Relaxed structures from a DFT study of CH3CNH adsorbed on Pt(111)

They can include metastable forms and reference structures, such as a clean host or a free molecule. Learned potentials proposed many of the starting structures, and made any amorphous part.

A slab (C2H4NPt76), relaxed in rev-vdW-DF2 with the first 38 atoms held:
83
Lattice="12.1874 0 0 -6.0937 10.5546 0 0 0 25" pbc="T T F"
Pt 0 0 6
Pt 4.811 0.555 6
Pt 9.622 1.111 6
Pt 2.245 1.667 6
Pt 7.056 2.222 6
Pt -0.321 2.777 6
Pt 4.49 3.333 6
Pt 9.301 3.889 6
Pt 1.924 4.444 6
Pt 6.735 5 6
Pt -0.641 5.555 6
Pt 4.169 6.111 6
Pt -3.207 6.666 6
Pt 1.604 7.222 6
Pt 6.414 7.777 6
Pt -0.962 8.333 6
Pt 3.849 8.888 6
Pt -3.528 9.444 6
Pt 1.283 9.999 6
Pt 3.207 0.37 8.283
Pt 8.018 0.926 8.283
Pt 0.641 1.481 8.283
Pt 5.452 2.037 8.283
Pt 10.263 2.592 8.283
Pt 2.886 3.148 8.283
Pt 7.697 3.703 8.283
Pt 0.321 4.259 8.283
Pt 5.132 4.814 8.283
Pt -2.245 5.37 8.283
Pt 2.566 5.925 8.283
Pt 7.377 6.481 8.283
Pt 0 7.036 8.283
Pt 4.811 7.592 8.283
Pt -2.566 8.147 8.283
Pt 2.245 8.703 8.283
Pt -5.132 9.258 8.283
Pt -0.321 9.814 8.283
Pt 4.49 10.369 8.283
Pt 1.616 0.186 10.543
Pt 11.228 1.301 10.533
Pt 1.293 2.959 10.538
Pt -1.286 4.068 10.535
Pt 3.534 4.627 10.523
Pt 8.347 5.19 10.544
Pt 0.967 5.736 10.536
Pt 5.782 6.298 10.535
Pt -1.597 6.857 10.538
Pt 3.214 7.407 10.539
Pt -4.151 7.973 10.541
Pt 0.645 8.512 10.532
Pt 5.462 9.076 10.539
Pt 2.897 10.189 10.532
Pt 6.416 0.742 10.558
Pt 3.867 1.837 10.569
Pt 8.626 2.406 10.612
Pt 6.107 3.513 10.565
Pt -1.899 9.659 10.593
Pt 0.029 0.012 12.835
Pt 9.683 1.103 12.841
Pt 2.245 1.686 12.837
Pt -0.303 2.793 12.837
Pt 4.464 3.394 12.797
Pt 9.346 3.922 12.849
Pt 1.932 4.462 12.835
Pt 6.754 5.037 12.829
Pt -0.617 5.56 12.832
Pt 4.191 6.131 12.833
Pt -3.187 6.682 12.84
Pt 1.624 7.218 12.834
Pt 6.435 7.796 12.833
Pt -0.942 8.319 12.839
Pt 3.882 8.889 12.834
Pt -3.518 9.448 12.847
Pt 1.337 9.961 12.792
Pt 7.135 2.239 12.939
Pt 4.823 0.552 12.986
C 5.401 1.057 14.806
N 6.442 1.822 14.812
H 6.858 2.16 15.686
C 4.701 0.592 16.037
H 3.651 0.918 16.003
H -1.401 10.046 16.057
H 5.182 0.978 16.95

A slab (C2H4NPt76), relaxed in rev-vdW-DF2 with the first 38 atoms held:
83
Lattice="12.1874 0 0 -6.0937 10.5546 0 0 0 25" pbc="T T F"
Pt 0 0 6
Pt 4.811 0.555 6
Pt 9.622 1.111 6
Pt 2.245 1.667 6
Pt 7.056 2.222 6
Pt -0.321 2.777 6
Pt 4.49 3.333 6
Pt 9.301 3.889 6
Pt 1.924 4.444 6
Pt 6.735 5 6
Pt -0.641 5.555 6
Pt 4.169 6.111 6
Pt -3.207 6.666 6
Pt 1.604 7.222 6
Pt 6.414 7.777 6
Pt -0.962 8.333 6
Pt 3.849 8.888 6
Pt -3.528 9.444 6
Pt 1.283 9.999 6
Pt 3.207 0.37 8.283
Pt 8.018 0.926 8.283
Pt 0.641 1.481 8.283
Pt 5.452 2.037 8.283
Pt 10.263 2.592 8.283
Pt 2.886 3.148 8.283
Pt 7.697 3.703 8.283
Pt 0.321 4.259 8.283
Pt 5.132 4.814 8.283
Pt -2.245 5.37 8.283
Pt 2.566 5.925 8.283
Pt 7.377 6.481 8.283
Pt 0 7.036 8.283
Pt 4.811 7.592 8.283
Pt -2.566 8.147 8.283
Pt 2.245 8.703 8.283
Pt -5.132 9.258 8.283
Pt -0.321 9.814 8.283
Pt 4.49 10.369 8.283
Pt 1.61 0.161 10.539
Pt 6.424 0.733 10.535
Pt 11.231 1.282 10.543
Pt 3.851 1.837 10.539
Pt 1.284 2.949 10.535
Pt 6.1 3.503 10.533
Pt 3.531 4.618 10.538
Pt 0.966 5.732 10.523
Pt 5.775 6.291 10.532
Pt 3.21 7.401 10.534
Pt 0.642 8.508 10.539
Pt 5.463 9.061 10.537
Pt -1.923 9.615 10.544
Pt 2.89 10.187 10.536
Pt 8.684 2.438 10.612
Pt -1.288 4.063 10.566
Pt 8.348 5.182 10.557
Pt -1.617 6.842 10.567
Pt -4.148 7.925 10.595
Pt 4.812 0.537 12.836
Pt 9.637 1.06 12.848
Pt 2.256 1.652 12.835
Pt 7.029 2.182 12.841
Pt -0.293 2.749 12.83
Pt 4.48 3.315 12.832
Pt 1.939 4.424 12.832
Pt 6.688 4.979 12.791
Pt -0.573 5.556 12.793
Pt 4.165 6.105 12.832
Pt 1.624 7.213 12.835
Pt 6.401 7.775 12.839
Pt -0.94 8.334 12.835
Pt 3.851 8.871 12.833
Pt 1.294 9.985 12.836
Pt -6.083 10.538 12.839
Pt 9.282 3.816 12.945
Pt -3.525 9.45 12.85
Pt -3.209 6.67 12.982
N 9.269 4.633 14.812
C -3.064 5.917 14.804
H 9.352 4.106 15.688
C -3.126 6.755 16.035
H -4.075 7.311 16.05
H -2.319 7.503 16.005
H -3.035 6.146 16.949
